When Pd2Cu (I4/mmm) is calculated with r2SCAN meta-GGA, the lattice parameter a is 2.733 Å and the unit-cell edge length c is 11.09 Å.

We ran r2SCAN meta-GGA on ZrV2MgO6 (R3) and found that its highest spin moment of any atom is 1.654 μB.